Calculated properties

At the HSE06 level, an O vacancy near the monoclinic-HfO₂(001)/amorphous-SiO₂ interface (1.9 Å into the amorphous SiO2 from interface 2, at a site bonded to 2 Si) (remark: one site in one model; this method missed its lab check) shows an isotropic Si-29 hyperfine coupling constant of the atom with the largest spin density, charge state +1 of -346.2 MHz.